First-principles data

InSiTe3 (P-31m), +1.6% biaxial strain in the (0001) plane; HSE06+D3; calculated smallest direct gap: 1.315 eV; energy relative to the unstrained cell: 4.763 meV/atom; mean in-plane stress, positive in tension: 1.491 GPa
Mg3Au4Sn (Im-3m); GGA-PBEsol; bulk modulus: 94 GPa
NaGeCl3 (R3c); vdW-DF2; formation energy: -1.59 eV/atom
ε-Cu3Sn (Pmmn); HSE (remark: without LO-TO splitting); highest zone-center phonon: 206 cm-1
La4O4TeS (Cmmm); r²SCAN+D4 (remark: without LO-TO splitting); highest zone-center phonon: 542 cm-1
PdZr8 (I4/mmm); r²SCAN+SOC; formation energy: -0.07 eV/atom
InAg5 (R32); r²SCAN; lowest optical phonon at the zone centre (negative if imaginary): 65.68 cm⁻¹
PtAuAg2 (P-6m2); SOGGA; density of states within about 0.2 eV of the Fermi level: 0.319 states/eV per atom; mean Fermi velocity: 9.741 10⁵ m/s; Drude plasma energy (mean over directions): 7.229 eV; Drude plasma energy (in the basal plane): 7.720 eV; resistivity times mean free path, ρλ (mean over directions): 9.326 10⁻¹⁶ Ω m²; resistivity times mean free path, ρλ (in the basal plane): 7.966 10⁻¹⁶ Ω m²